DFT results

Formula; System; Functional; Remark; Result
unsupported (111) nanosheet comprising 3 cationic layers of orthorhombic Pca21-Hf0.5Zr0.5O2; polar axis c, Hf and Zr in alternate planes, with 4 H2O taken up on each face and 1 × (H⁺ taken off on the positive face and H⁺ added on the negative face) per 45 Å² cell; HSE06 on r2SCAN+rVV10 geometries; "not checked against measurements; some molecules are loosely bound and turn easily; sensitive to the arrangement of H; the k-mesh can miss a band edge"; "electron affinity χ of the positively poled surface, referenced to the bulk conduction band minimum 1.31 eV; bulk-referenced electron affinity (negative polarization face) 0.40 eV"
slab model of the monoclinic HfO2 (100) surface (P21/c, free-standing, 6 cation layers); with 1 HCl taken up on each face per 27 Å² cell; r2SCAN+rVV10; "not checked against measurements; sensitive to the arrangement of H; the k-mesh can miss a band edge"; electron affinity E_vac − EC (bulk EC, avg. of both faces) 4.16 eV
a free-standing (001) film of 6 cation layers cut from polar orthorhombic (Pca21) ZrO2; polar axis c, with 1 × (F⁻ added on the positive face and O replaced by F on the negative face) per 27 Å² cell; r2SCAN+rVV10; "not checked against measurements; the k-mesh can miss a band edge"; "electron affinity χ of the positively poled surface, referenced to the bulk conduction band minimum 2.22 eV; bulk-referenced electron affinity (negative polarization face) 3.29 eV"